Simulation summary

Co (Fm-3m), atomic O adsorbate on the (111)-oriented surface, non-reconstructed (332) vicinal, 11.3 Å terraces separated by close-packed type-B steps with triangular microfacets, O occupying fcc step sites 7.3 Å apart along the step, each binding 2 Co on the step edge and 1 in the terrace
functional: r²SCAN+rVV10 on rescaled PBEsol geometries
μ(O): 0.2 μB